First-principles data

Task: estimate the r2SCAN shifted to the HSE06 gap result for Ra3Ir2H12 [P-3m1].
Answer: RI (long-wavelength limit) 1.98, ε_inf 3.92, n(589 nm) 2.03, birefringence Δn at long wavelengths 0.014, birefringence at a wavelength of 589 nm 0.015 and Abbe number 28

Q: What does r2SCAN+rVV10 shifted to the HSE06 gap give for Tl4Dy3ScS8 [R-3m] (remark: 4f levels left out)?
A: The computed absorption onset relative to the band gap is 1.26 eV, the E_onset (direct absorption, α = 10/μm) is 3.51 eV, the α_dir(589 nm) is 0.0052 per μm and the photovoltaic efficiency limit of a 0.5 μm film from direct optical transitions is 3.1 %.